Computed values

[DFT-LDA] CsRbFeH₄ in I-4m2, No. 119: net moment = 0.29 μB/atom
[r²SCAN] GdPd₂Ge₂ in Fmmm, No. 69: net moment = 1.44 μB/atom
[r2SCAN+D3(BJ)] SrRhF₆ in R-3m, No. 166, (11-20) facet, film 3.6 angstroms in thickness: net moment = 0.12 μB/atom
[GGA-PBEsol] L12-ordered Fe₃Pd: net moment = 2.07 μB/atom